Calculated properties

an In vacancy near the interface of Al2O3 on cation-terminated In0.5Ga0.5As(001), 0.3 Å into the In0.5Ga0.5As from interface 2, the lower cation-terminated (001) face of In0.5Ga0.5As against Al2O3, at a site bonded to 2 As + 3 O by HSE06 (remark: one site in one model; this method missed its lab check) → isotropic As-75 hyperfine coupling constant of the atom with the largest spin density, charge state +2 39.7 MHz